{"formula": "magnesium–calcium neutral-atom pair in isolation", "case": "lowest-lying state found, classical elastic scattering, repulsive part of the interaction, vs. relative kinetic energy", "xc": "scalar-relativistic PBE0", "remark": "not checked against measurements", "momentum-transport cross section for collisions at 100 eV [Å²]": 3.24, "momentum-transport cross section for collisions at 300 eV [Å²]": 1.62, "momentum-transport cross section for collisions at 1000 eV [Å²]": 0.722, "momentum-transport cross section for collisions at 3000 eV [Å²]": 0.305}